Calculated properties

## monoclinic AlPO4 (P21, No. 4), (20-1) surface
r2SCAN+rVV10 results
surface formation energy: 1.44 J m-2

## trigonal Sc4TiGe2Nb2N10 (P-3m1, No. 164), (0001) surface
DFT-r2SCAN results
surface formation energy: 0.08 J m-2

## tetragonal SnHgCu2Te4 (I-4, No. 82), (211) surface
r2SCAN+rVV10 results
surface formation energy: 0.48 J m-2

## triclinic Al6TeO12 (P-1, No. 2), (101) surface
DFT-r2SCAN results
surface formation energy: 0.95 J m-2

## monoclinic Bi4Sr3O9 (Cc, No. 9), (111) surface
DFT-r2SCAN results
surface formation energy: 0.54 J m-2

## Fe2PdPt (P4/mmm), (111) surface
DFT-r2SCAN results
surface formation energy: 1.82 J m-2

## tetragonal InCu2Sc2 (P4/mbm, No. 127), (201) surface
DFT-r2SCAN results
surface formation energy: 1.34 J m-2

## monoclinic In16O17 (Cm, No. 8), (102) surface
DFT-r2SCAN results
surface formation energy: 0.73 J m-2